Simulation summary

crystal  space group  case  theory  remark  result
orthorhombic CoSi  Pnma  -  RPBE  doubtful: it includes the strain energy of another functional's geometry  ΔE relative to Pmmn -98.58 meV atom⁻¹
orthorhombic GeO$_{4}$Ti  Cmmm  lattice fixed to that of SnGeO$_{4}$  MACE-MPA-0 (machine-learned potential)  -  modulus of rigidity (Hill average) 91.73 GPa; Young's modulus (Voigt–Reuss–Hill average) 224.6 GPa
SSeW  -  2D sheet, +1.5% in-plane biaxial strain  SCAN  without LO-TO splitting  top zone-centre optical mode 418 1/cm
ZrAl5C6  C2/m  -  DFT (r2SCAN)  -  shortest C–neighbor distance in the first coordination shell 2.085 Å; first-shell C bond distance (max.) 2.247 Å